At the r²SCAN level, Ca2ZnAl (space group Amm2) shows an elastic stiffness constant C11 of 92.1 GPa, an elastic stiffness constant C12 of 25.6 GPa, an elastic stiffness constant C13 of 22.2 GPa, an elastic stiffness constant C22 of 33.8 GPa, an elastic stiffness constant C23 of 26.4 GPa and an elastic stiffness constant C33 of 61.1 GPa. At the r²SCAN level, intermetallic TiCoZn₂ (space group Pmmn) shows an elastic stiffness constant C44 of 27.6 GPa, an elastic stiffness constant C55 of 59.6 GPa and an elastic stiffness constant C66 of 65.6 GPa. At the r²SCAN level, zirconium cobalt germanide (Zr₄CoGe₃) (space group Pm) shows an elastic stiffness constant C46 of 7.8 GPa. At the r²SCAN level, NaTbSi₂O₆ (space group P1̄) shows an elastic stiffness constant C11 of 126 GPa, an elastic stiffness constant C12 of 39.5 GPa, an elastic stiffness constant C13 of 56.6 GPa, an elastic stiffness constant C22 of 161 GPa, an elastic stiffness constant C23 of 30.5 GPa and an elastic stiffness constant C33 of 153 GPa. At the r²SCAN level, La₂Pd₆GeB (space group R3̄m) shows an elastic stiffness constant C11 of 180 GPa, an elastic stiffness constant C12 of 96.8 GPa, an elastic stiffness constant C13 of 98.8 GPa, an elastic stiffness constant C33 of 159 GPa, an elastic stiffness constant C44 of 41.1 GPa and an elastic stiffness constant C14 of -12.1 GPa. At the r²SCAN level, Gd₅O₄(SeO₃)₂Br₃ (space group C2/m) shows an elastic stiffness constant C46 of -6.3 GPa. According to r²SCAN, cobalt nickel germanide (CoNiGe) (space group Pnma) has an elastic stiffness constant C44 of 80.0 GPa, an elastic stiffness constant C55 of 57.1 GPa and an elastic stiffness constant C66 of 68.9 GPa. According to r2SCAN+U+rVV10, FeGeF4 (space group C2/c) has an elastic stiffness constant C11 of 99.0 GPa, an elastic stiffness constant C12 of 14.1 GPa, an elastic stiffness constant C13 of 17.1 GPa, an elastic stiffness constant C22 of 16.3 GPa, an elastic stiffness constant C23 of 11.7 GPa and an elastic stiffness constant C33 of 131 GPa. According to r²SCAN, strontium lanthanum oxide (SrLa₂O₄) (space group Fd3̄m) has an elastic stiffness constant C11 of 125 GPa, an elastic stiffness constant C12 of 79.1 GPa and an elastic stiffness constant C44 of 40.8 GPa. According to r²SCAN, Y₃MgRhIr₂In₂ (space group Amm2) has an elastic stiffness constant C44 of 30.2 GPa, an elastic stiffness constant C55 of 48.7 GPa and an elastic stiffness constant C66 of 53.1 GPa. According to r²SCAN, calcium bismuth zirconium oxide (Ca₂BiZrO₆) (space group R3) has an elastic stiffness constant C11 of 238 GPa, an elastic stiffness constant C12 of 112 GPa, an elastic stiffness constant C13 of 86.8 GPa, an elastic stiffness constant C33 of 157 GPa, an elastic stiffness constant C44 of 61.3 GPa and an elastic stiffness constant C14 of 1.3 GPa. At the r²SCAN level, intermetallic Ca₂Ag₃Au (space group Cm) shows an elastic stiffness constant C44 of 19.8 GPa, an elastic stiffness constant C55 of 24.2 GPa, an elastic stiffness constant C66 of 16.9 GPa, an elastic stiffness constant C15 of 6.4 GPa, an elastic stiffness constant C25 of 18.9 GPa and an elastic stiffness constant C35 of 1.5 GPa.